HfPtGe (space group #62), neutral H_i, 24-atom cell, from the pure elements by SCAN+rVV10 (remark: doubtful: it includes the strain energy of another functional's geometry) -> defect formation energy 0.47 eV
FeCo2Ge2 (space group Pmma) by MACE-MPA-0 (machine-learned potential) -> bulk modulus K 166 GPa
CoVO4 (space group C2/m), (001) surface, 17.8 Å film by HSE -> calculated energy gap 2.57 eV
V2Mo2Ge3Si5 (space group #38), Hf_V (next to 3 Ge and 7 Si), 1 in 6 by MS-B86bl -> density of states within about 0.4 eV of the Fermi energy 0.334 states/eV per atom
TlPO3 (space group #14), neutral Va_O (site 3 of 3), 40-atom cell by HSE -> calculated widest band gap in the vicinity of the Fermi level 4.890 eV, calculated highest occupied to lowest unoccupied eigenvalue gap 4.890 eV
Zr5CoSb3 (space group #193), Ta_Zr (17-fold site), 1 in 20 by r²SCAN -> cell length a 8.604 Å, c 5.758 Å, average distance from the impurity site to the 2 nearest atoms 2.466 Å, volume change per atom -0.763 %
Cu3PS4 (space group Pmn21), Mn substituting for Cu (site 1 of 2), 1 in 12 by DSH -> calculated widest band gap in the vicinity of the Fermi level 1.577 eV, calculated highest occupied to lowest unoccupied eigenvalue gap 0.415 eV, total magnetization of the cell 4 μ_B, highest spin magnetic moment among all atomic sites 4.391 μ_B
Nb4Ru5Ir (space group #2), neutral Ir_Nb (12-fold site), 30-atom cell by r²SCAN -> density of states within about 0.4 eV of the Fermi energy 0.647 states/eV per atom
V(0 0 1) (space group #227), 8.0 Å film by PET-OMat-S (machine-learned potential) -> γ_surf 2.60 J/m^2; vs experiment: V (bcc, Im-3m): mean surface energy = 2.5 J/m²
MgCd2Zn5O8 (space group #6), neutral Va_O (site 2 of 8), 32-atom cell by DD-r2SCANH -> calculated widest band gap in the vicinity of the Fermi level 1.423 eV, calculated highest occupied to lowest unoccupied eigenvalue gap 1.423 eV
Hf2WSi2(1 0 0) (space group #127), 9.9 Å film by GGA-PBEsol -> density of states within about 0.2 eV of the Fermi energy 0.700 states/eV per atom
CsSrBr3(10-11) (space group #148), 13.4 Å film by GGA-PBEsol -> γ_surf 0.18 J/m^2
Ta5Mo4Pt (space group #123) by HSE -> density of states within about 0.2 eV of the Fermi energy 0.481 states/eV per atom
Si5C3 (space group I-42m), neutral C-on-Si antisite (4-fold site), 32-atom cell, C-rich by SevenNet-0 (machine-learned potential) -> defect formation energy -2.00 eV
SrCuGaSi2 (space group #119), neutral C_i, 25-atom cell by HISS -> density of states within about 0.4 eV of the Fermi energy 0.212 states/eV per atom
In5AlP6 (space group #25), neutral Al_P (site 3 of 4), 24-atom cell by SCAN+rVV10 (remark: doubtful: the moment doesn't fit the electron count, so bands are partly filled on this k-mesh) -> calculated highest occupied to lowest unoccupied eigenvalue gap 0.000 eV
CaF2 (space group #225), Rh_Ca, 1 in 8 by HSE -> calculated highest occupied to lowest unoccupied eigenvalue gap 4.403 eV, total magnetization of the cell 3 μ_B, highest spin magnetic moment among all atomic sites 2.616 μ_B
FePt3 (space group #194) by GGA-PBEsol -> density of states within about 0.4 eV of the Fermi energy 1.026 states/eV per atom, highest spin magnetic moment among all atomic sites 3.193 μ_B; vs experiment: FePt3 (Cu3Au type, Pm-3m): ordered moment = 3.3 μB (for Fe, atomically ordered, neutron diffraction)
Co2PdSi2(1 0 0) (space group #127), 9.9 Å film by GGA-PBEsol -> γ_surf 2.49 J/m^2
RhIn5 (space group #51), neutral N_i, 24-atom cell by r²SCAN -> density of states within about 0.4 eV of the Fermi energy 0.348 states/eV per atom
Zr2Zn3In3 (space group #47) by r2SCAN+SOC -> density of states within about 0.4 eV of the Fermi energy 0.271 states/eV per atom
EuCd2Sb2 (space group P-3m1), (0001) surface, 7.4 Å film by r²SCAN -> γ_surf 0.40 J/m^2
Ba2Au4ZnGa3 (space group #21), Pb_Ga (4-fold site), 1 in 9 by vdW-DF-cx (remark: doubtful: it includes the strain energy of another functional's geometry) -> substitution energy 0.48 eV
MgIn2Se4 (space group I-42m), (101) surface, 15.5 Å film by r2SCAN+SOC -> IP 6.16 eV
Mg2RuIn (space group P63/mmc), (0001) surface, 4.2 Å film by rev-vdW-DF2 (remark: doubtful: it includes the strain energy of another functional's geometry) -> γ_surf 1.10 J/m^2
Y2NBi (space group #129) by MACE-MPA-0 (machine-learned potential) (remark: without LO-TO splitting) -> ω_max(Γ) 457 cm-1
SnPtO4 (space group #12), 2D form, 3 layers by sX-LDA -> calculated energy gap 3.78 eV
BaCa2Mg, (110)-oriented slab, about 12 Å thick (on the ordered crystal's own axes), with Sr for the outermost Ca by GGA-PBEsol -> mean nearest-neighbour (NN) spacing 3.523 Å, out-of-plane distance between the outermost atoms 9.199 Å, substituent–host NN distance in the slab 3.388 Å
ScAgZrS4 (space group #74) by HSE -> calculated widest band gap in the vicinity of the Fermi level 1.437 eV, calculated highest occupied to lowest unoccupied eigenvalue gap 1.437 eV
Hg3SSeTe (space group Imm2) by optB88-vdW -> calculated highest occupied to lowest unoccupied eigenvalue gap 0.000 eV
AlGa3S4I4 (space group #8) by HSE06+D3(BJ) -> calculated energy gap 2.12 eV
K2LaO6At (space group #225) by r²SCAN -> calculated energy gap 1.38 eV